With DFT-PBEsol, we obtain for Cu3Co4Ni5 [Pmm2] an atomic volume of 10.6 Å³ per atom.
With vdW-DF-cx, we obtain for BaRuN3 [Cmcm] an atomic volume of 15.9 Å³ per atom.